We ran DFT-PBEsol on sodium substituting for calcium (site 2 of 3) in Ag₃MgCa₂ (P3̄m1) (1 in 12) and found that its energy of substitution is 0.9 eV.
We ran DFT-HSE06 on a (100) slab of RuTi₂Si₂ (P4/mbm) (12.3 Å film) (remark: doubtful: it includes the strain energy of another functional's geometry) and found that its surface energy σ is 2.6 J/m2.
When a (112̄0) slab of ZnAgPdBa (R3m) (11.2 Å film) is calculated with rev-vdW-DF2, the vacuum work function is 3.3 eV.
We ran rev-vdW-DF2 on Cu₃Ni (Pmmn) (remark: doubtful: it includes the strain energy of another functional's geometry) and found that its E_form is 0.0 eV/atom.
When a (112̄0) slab of NiLaSb (P6₃/mmc) (8.7 Å film) is calculated with MACE-MPA-0 (machine-learned potential), the surface energy σ is 1.0 J/m2.
We ran DFT (LDA) on the (11-20) surface of CsBiSTe (R3m) (13.0 Å film) and found that its EA is 2.7 eV.
When bismuth substituting for antimony (next to 3 Ca, 1 Hf and 2 Zr) in ordered CaHf₀.₅Zr₀.₅Sb₂ (P2/m) (1 in 16) is calculated with DFT-r2SCAN, the a is 7.313 Å, the b is 4.222 Å, the unit cell dimension c is 7.713 Å, the mean distance between the dopant and its 6 nearest neighbours is 3.085 Å and the change in average atomic volume is 0.352 %.
We ran vdW-DF2 on a neutral indium interstitial in GaIn₅Se₃S₃ (P1) (36-atom cell, from the pure elements) (remark: doubtful: it includes the strain energy of another functional's geometry) and found that its formation energy is 2.3 eV.
When a neutral scandium vacancy in AlIrSc₂ (P4/mmm) (32-atom cell, from the pure elements) is calculated with vdW-DF2 (remark: doubtful: it includes the strain energy of another functional's geometry), the formation energy is 1.7 eV.
We ran vdW-DF on a neutral tantalum vacancy (site 2 of 3) in Mo₈WTa₃ (P1) (24-atom cell, from the pure elements) (remark: doubtful: it includes the strain energy of another functional's geometry) and found that its formation energy is 3.4 eV.
We ran BEEF-vdW on selenium substituting for polonium (next to 2 La and 4 Y) in Y₃LaPo₄ (Pm3̄m) (1 in 16) and found that its density of states within about 0.4 eV of the Fermi energy is 0.753 states/eV per atom.
We ran DFT-r2SCAN on a (100) slab of Sn₂CdTe₃ (I4/mmm) (6.6 Å film) and found that its avg. NN distance rNN is 3.007 Å, its slab thickness d between the centres of the outermost atoms is 4.431 Å and its closest atom–atom distance is 2.929 Å.